First-principles data

* rhombohedral ZnGeN2 [R-3m], under biaxial strain of -1.2% in the (0001) plane: GGA-PBEsol bulk modulus 236 GPa
* tetragonal NiCuAl2 [P4/mmm]: GGA-PBEsol orientationally averaged ρλ figure of merit 10.89 10⁻¹⁶ Ω m², ρλ perpendicular to the c-axis 10.07 10⁻¹⁶ Ω m², c-axis resistivity scaling figure of merit (ρ0λ) 13.02 10⁻¹⁶ Ω m², Poisson's ratio νH in the Hill approximation 0.304, speed of sound (longitudinal, polycrystalline) 6.402 km s⁻¹, polycrystalline transverse sound velocity 3.399 km s⁻¹
* B2 LuAu [Pm-3m], -1.5% biaxial strain in the (001) plane: GGA-PBEsol calculated bandgap 0.00 eV [measured: unstrained LuAu (CsCl type, Pm-3m): band gap = 0 eV (a metal, no gap)]
* tetragonal Zr4CN3 [P4/mmm]: GGA-PBE density of states within about 0.2 eV of the Fermi energy 0.314 states/eV per atom
* cubic Na4IBr3 [Pm-3m]: LDA Δn (ne − no) 0.000
* CsBrF6 [R-3]: GGA-PBEsol (remark: doubtful) directional harmonic mean hole mass ⟨1/mh*⟩⁻¹ 3.732 m_0
* hexagonal AlB2 [P6/mmm]: optB88-vdW density of states within about 0.2 eV of the Fermi energy 0.126 states/eV per atom
* trigonal IrCuAl3 [P3m1]: GGA-PBE formation energy per atom -0.58 eV atom⁻¹